Calculated properties

Within rev-vdW-DF2, the band of the umbrella of GeH3 bonded to Si (one mode per cell) at the reacting site after the step GeH4(g) → GeH3* + H* (at two bonded surface atoms (bare Si and bare Si)) on otherwise hydrogen-covered silicon (110) face (1.3 nm² cell) (remark: the product may have lower forms) is found to have a harmonic wavenumber of 757 cm-1. The band of the antisymmetric Si-Cl stretch of Cl bonded to Si (3 modes per cell) at the reacting site after the step O-H* + Si2Cl6 → O-Si(SiCl3)Cl2* + HCl (SiCl3 = trichlorosilyl) on amorphous SiO2 surface with 4.1 OH groups per nm² (1.5 nm² cell) was studied in rev-vdW-DF2 (remark: such values missed their lab check in r2SCAN+rVV10; one small patch, and a learned potential made the glass; the product may have lower forms), where its harmonic wavenumber (intensity-weighted mean) equals 574 cm-1.